Compound  Symmetry  Method  Shortest Mg–Ga bond length [angstrom]  Shortest Mg–Bi bond length [angstrom]  Shortest Ga–Bi bond length [angstrom]
intermetallic Mg4GaBi2  #1  r2SCAN meta-GGA  2.73  2.94  2.95